Simulation summary

Q: What does rev-vdW-DF2//r2SCAN+rVV10 give for the reaction O-H* + CoCp2 → O-Co(C5H5)* + CpH (CoCp2 = bis(cyclopentadienyl)cobalt) on methylated a-SiO2 representing SiOCH, with surface densities of 2.8 nm⁻² for Si-CH3 and 1.4 nm⁻² for OH (1.45 nm² of surface per supercell) (remark: not checked against measurements; one patch of a glass that a learned potential made; the slab may have a lower form)?
A: The reaction energy (from the separated reactants to the adsorbed products) is -0.28 eV and the reaction energy (from the separated reactants to the separated products, with the surface annealed) is 1.20 eV.

Q: What does PBEsol on HSE06 geometries give for zinc-site nickel in wurtzite ZnO (space group P63mc, No. 186) (charge +1, spin 3/2, about C3v symmetry, nucleus: Ni with 4 O at 1.86 to 1.87 Å, part of the defect and with the most spin) (remark: transition-metal guests' couplings missed their lab check; much of the isotropic part may be the PAW potential's error; the orbital term is left out, and may be large)?
A: The isotropic ⁶¹Ni hyperfine coupling a is 46.5 MHz.

Q: What does LAK on r2SCAN geometries give for an O atom (neighbours Ga at 1.98 Å (which has 5 O), In at 2.08 Å (4 O), In at 2.16 Å (6 O), In at 2.32 Å (7 O); 4.0 Å from the defect) at an O vacancy (charge +2; the missing O was bonded to 1 In, 2 Ga and 1 Zn; nearest metals Ga at 2.2 Å, Ga at 2.2 Å, In at 2.3 Å, Zn at 2.7 Å and In at 3.3 Å) in amorphous InGaZnO4 (remark: such values missed their lab check; a learned potential made the glass; the sign means little, as η is near 1)?
A: The quadrupole coupling C_Q of ¹⁷O is 1.70 MHz and the field-gradient asymmetry η is 0.93.

Task: estimate the ωB97M-V//ωB97X-D3(BJ) result for gaseous RuF2Cl2⁻ (anion of: dichlorodifluororuthenium).
Answer: ground-state spin multiplicity 4